DFT results

rubidium aluminum tungstate (P-3m1, #164) was studied in r²SCAN, where its r2SCAN band gap without spin-orbit coupling equals 5.21 eV.
Within r2SCAN+rVV10, Sb2AsS2 (C2/m, #12) is found to have a B/G of 1.50, a longitudinal wave speed cL of 3.50 km/s, a transverse acoustic velocity of 2.08 km/s, a mean sound speed of 2.30 km/s, a T_Debye of 236 K and a κph,min of 0.50 W m-1 K-1.